When Ag2HgGeTeS3 (space group P1) is calculated with PBE0 (remark: doubtful: it includes the strain energy of another functional's geometry), the ΔH<sub>mix</sub> relative to Ag<sub>2</sub>HgGeTe<sub>4</sub> (I-4) and Ag<sub>2</sub>HgGeS<sub>4</sub> (I-4) is 20.66 meV/atom.